Simulation summary

- Ta3TeI7 (P63mc), sheet, 1 layer: HISS+SOC (remark: doubtful) ionization energy 5.79 eV